Computed values

Crystal & Space group & Theory & Interband ε2 averaged over 800–2500 nm \\
\hline
Zr₅Si₂Sb₂ & Cmce, No. 64 & DFT-r2SCAN & 37 \\
Sc3HfSb4 & Cmmm & r2SCAN+rVV10 & 11 \\
SrZrBi₂ & R3̄m, No. 166 & r2SCAN+rVV10 & 19 \\
Sc3CuGa2 & P4/mmm & DFT-r2SCAN & 25 \\